Crystal; Case; Functional; Remark; Result
vapor-phase oxidative addition (OA) step NiCl2 + SiHCl3 → NiH(SiCl3)Cl2; -; transition-state theory with Eckart tunneling on PW6B95-D3(BJ)//ωB97X-D3(BJ); "the same calculation in ωB97M-V missed its lab check on rates; in ωB97M-V at 300 °C it's limited by the product's own Gibbs energy, so only an upper bound; a species has a lower, rearranged form; a species has a lower isomer; part of the path wasn't followed, so the barrier may be higher; needs a change of spin, so may be far slower; a far lower saddle may exist; may be far slower at low pressure; a species is a high-lying quintet, not what would really form"; "log10 of the triplet-channel high-pressure limiting rate coefficient in cm³ molecule⁻¹ s⁻¹ at 100 °C -57.1; log10 of the triplet-channel high-pressure limiting rate coefficient in cm³ molecule⁻¹ s⁻¹ at 200 °C -47.5; log10 of the triplet-channel high-pressure limiting rate coefficient in cm³ molecule⁻¹ s⁻¹ at 300 °C -41.3; log10 of the triplet-channel high-pressure limiting rate coefficient in cm³ molecule⁻¹ s⁻¹ at 400 °C -36.8"
the gas-phase oxidative addition IrH(CO)3 + SiH2Cl2 → IrH(SiH2Cl)Cl(CO)3; -; transition-state theory with Eckart tunneling on r2SCAN-D4//ωB97X-D3(BJ); "the same calculation in ωB97M-V missed its lab check on rates; may be far slower at low pressure"; "log₁₀ of the second-order rate constant (cm³ molecule⁻¹ s⁻¹) in the infinite-pressure limit at 100 °C -22.8; log₁₀ of the second-order rate constant (cm³ molecule⁻¹ s⁻¹) in the infinite-pressure limit at 200 °C -21.3; log₁₀ of the second-order rate constant (cm³ molecule⁻¹ s⁻¹) in the infinite-pressure limit at 300 °C -20.3; log₁₀ of the second-order rate constant (cm³ molecule⁻¹ s⁻¹) in the infinite-pressure limit at 400 °C -19.6"
abstraction RhH(CO)4(g) + Cl(g) → Rh(CO)4(g) + HCl(g); -; transition-state theory with Eckart tunneling on CCSD(T)//ωB97X-D3(BJ); "not checked against measurements; in ωB97M-V at 300 °C it's limited by collisions, so only an upper bound; overstated, as the saddle lies below the reactants; its basis overbinds saddles with such heavy atoms, so the barrier is probably too low"; "log₁₀ of the second-order rate constant (cm³ molecule⁻¹ s⁻¹) in the infinite-pressure limit at 100 °C -9.4; log₁₀ of the second-order rate constant (cm³ molecule⁻¹ s⁻¹) in the infinite-pressure limit at 200 °C -9.3; log₁₀ of the second-order rate constant (cm³ molecule⁻¹ s⁻¹) in the infinite-pressure limit at 300 °C -9.3; log₁₀ of the second-order rate constant (cm³ molecule⁻¹ s⁻¹) in the infinite-pressure limit at 400 °C -9.3"
the gas-phase protolysis GeHI3 + HI → GeI4 + H2; -; transition-state theory with Eckart tunneling on CCSD(T)//ωB97X-D3(BJ); "the same calculation in ωB97M-V missed its lab check on rates; its basis overbinds saddles with such heavy atoms, so the barrier is probably too low"; "log₁₀ of the second-order rate constant (cm³ molecule⁻¹ s⁻¹) in the infinite-pressure limit at 100 °C -38.5; log₁₀ of the second-order rate constant (cm³ molecule⁻¹ s⁻¹) in the infinite-pressure limit at 200 °C -33.2; log₁₀ of the second-order rate constant (cm³ molecule⁻¹ s⁻¹) in the infinite-pressure limit at 300 °C -29.7; log₁₀ of the second-order rate constant (cm³ molecule⁻¹ s⁻¹) in the infinite-pressure limit at 400 °C -27.3"
gas-phase reaction Hf(MeCp)2(CH3)2 + cyclo[OSiH2OSiH2] → Hf(OSiH2OSiH2(cyclo[C(CH3)CHCHCHCH]))(MeCp)(CH3)2; "second reactant: a molecular model of a siloxane ring of two Si; surface modeled: silica"; transition-state theory with Eckart tunneling on PBE0-D3(BJ)//ωB97X-D3(BJ); "not checked against measurements; part of the path wasn't followed, so the barrier may be higher"; "log₁₀ of the second-order rate constant (cm³ molecule⁻¹ s⁻¹) in the infinite-pressure limit at 100 °C -26.1; log₁₀ of the second-order rate constant (cm³ molecule⁻¹ s⁻¹) in the infinite-pressure limit at 200 °C -23.8; log₁₀ of the second-order rate constant (cm³ molecule⁻¹ s⁻¹) in the infinite-pressure limit at 300 °C -22.3; log₁₀ of the second-order rate constant (cm³ molecule⁻¹ s⁻¹) in the infinite-pressure limit at 400 °C -21.2"
the gas-phase reaction WCl5 + SiH3OH → W(OSiH3)Cl4 + HCl; "second reactant: a molecular model of a lone silanol, in its smallest model; surface modeled: silica"; transition-state theory with Eckart tunneling on PBE0-D3(BJ)//ωB97X-D3(BJ); "not checked against measurements; strong spin-orbit coupling is left out"; "log₁₀ of the second-order rate constant (cm³ molecule⁻¹ s⁻¹) in the infinite-pressure limit at 100 °C -14.0; log₁₀ of the second-order rate constant (cm³ molecule⁻¹ s⁻¹) in the infinite-pressure limit at 200 °C -14.1; log₁₀ of the second-order rate constant (cm³ molecule⁻¹ s⁻¹) in the infinite-pressure limit at 300 °C -14.1; log₁₀ of the second-order rate constant (cm³ molecule⁻¹ s⁻¹) in the infinite-pressure limit at 400 °C -14.1"
protolytic ligand substitution of MoF6(g) with CH3C(O)OH(g) that produces Mo(CH3C(O)O)F5(g) and releases HF(g); -; transition-state theory with Eckart tunneling on CCSD(T)//ωB97X-D3(BJ); "the same calculation in ωB97M-V missed its lab check on rates; its basis overbinds saddles with such heavy atoms, so the barrier is probably too low"; "log₁₀ of the second-order rate constant (cm³ molecule⁻¹ s⁻¹) in the infinite-pressure limit at 100 °C -18.9; log₁₀ of the second-order rate constant (cm³ molecule⁻¹ s⁻¹) in the infinite-pressure limit at 200 °C -17.9; log₁₀ of the second-order rate constant (cm³ molecule⁻¹ s⁻¹) in the infinite-pressure limit at 300 °C -17.3; log₁₀ of the second-order rate constant (cm³ molecule⁻¹ s⁻¹) in the infinite-pressure limit at 400 °C -16.8"
gas-phase reaction Hf(MeCp)2(CH3)2 + SiH(NH2)3 → HfH(MeCp)2(CH3) + Si(CH3)(NH2)3; "second reactant: a molecular model of a hydride on nitride; surface modeled: silicon nitride"; transition-state theory with Eckart tunneling on PBE0-D3(BJ)//ωB97X-D3(BJ); not checked against measurements; "log₁₀ of the second-order rate constant (cm³ molecule⁻¹ s⁻¹) in the infinite-pressure limit at 100 °C -26.9; log₁₀ of the second-order rate constant (cm³ molecule⁻¹ s⁻¹) in the infinite-pressure limit at 200 °C -24.9; log₁₀ of the second-order rate constant (cm³ molecule⁻¹ s⁻¹) in the infinite-pressure limit at 300 °C -23.7; log₁₀ of the second-order rate constant (cm³ molecule⁻¹ s⁻¹) in the infinite-pressure limit at 400 °C -22.8"
abstraction Al(C2H5)3(g) + O(g) → Al(C2H4)(C2H5)2(g) + OH(g); -; transition-state theory with Eckart tunneling on PW6B95-D3(BJ)//ωB97X-D3(BJ); "in ωB97M-V at 300 °C it's limited by collisions, so only an upper bound; overstated, as the saddle lies below the reactants; the pair may be trapped as a complex"; "log₁₀ of the second-order rate constant (cm³ molecule⁻¹ s⁻¹) in the infinite-pressure limit at 100 °C -9.2; log₁₀ of the second-order rate constant (cm³ molecule⁻¹ s⁻¹) in the infinite-pressure limit at 200 °C -9.2; log₁₀ of the second-order rate constant (cm³ molecule⁻¹ s⁻¹) in the infinite-pressure limit at 300 °C -9.1; log₁₀ of the second-order rate constant (cm³ molecule⁻¹ s⁻¹) in the infinite-pressure limit at 400 °C -9.1"
gas-phase reaction Mo(MeCp)(CO)(NO) + Si(OH)(CH3)(OSiH3)2 → MoH(OSi(CH3)(OSiH3)2)(MeCp)(CO)(NO); "second reactant: a molecular model of a silanol beside a methyl; surface modeled: a low-k organosilicate"; transition-state theory with Eckart tunneling on r2SCAN-D4//ωB97X-D3(BJ); "not checked against measurements; overstated, as the saddle lies below the reactants"; "log₁₀ of the second-order rate constant (cm³ molecule⁻¹ s⁻¹) in the infinite-pressure limit at 100 °C -10.1; log₁₀ of the second-order rate constant (cm³ molecule⁻¹ s⁻¹) in the infinite-pressure limit at 200 °C -11.5; log₁₀ of the second-order rate constant (cm³ molecule⁻¹ s⁻¹) in the infinite-pressure limit at 300 °C -12.5; log₁₀ of the second-order rate constant (cm³ molecule⁻¹ s⁻¹) in the infinite-pressure limit at 400 °C -13.2"
gas-phase reaction WOF2I2 + HI → WOFI3 + HF; -; transition-state theory with Eckart tunneling on PW6B95-D3(BJ)//ωB97X-D3(BJ); the same calculation in ωB97M-V missed its lab check on rates; "log₁₀ of the second-order rate constant (cm³ molecule⁻¹ s⁻¹) in the infinite-pressure limit at 100 °C -22.3; log₁₀ of the second-order rate constant (cm³ molecule⁻¹ s⁻¹) in the infinite-pressure limit at 200 °C -20.4; log₁₀ of the second-order rate constant (cm³ molecule⁻¹ s⁻¹) in the infinite-pressure limit at 300 °C -19.2; log₁₀ of the second-order rate constant (cm³ molecule⁻¹ s⁻¹) in the infinite-pressure limit at 400 °C -18.3"
vapor-phase protolysis SiH3N(CH3)2 + CH3SH -> SiH2(N(CH3)2)(SCH3) + H2; -; transition-state theory with Eckart tunneling on r2SCAN-D4//ωB97X-D3(BJ); the same calculation in ωB97M-V missed its lab check on rates; "log₁₀ of the second-order rate constant (cm³ molecule⁻¹ s⁻¹) in the infinite-pressure limit at 100 °C -33.2; log₁₀ of the second-order rate constant (cm³ molecule⁻¹ s⁻¹) in the infinite-pressure limit at 200 °C -29.4; log₁₀ of the second-order rate constant (cm³ molecule⁻¹ s⁻¹) in the infinite-pressure limit at 300 °C -26.8; log₁₀ of the second-order rate constant (cm³ molecule⁻¹ s⁻¹) in the infinite-pressure limit at 400 °C -25.0"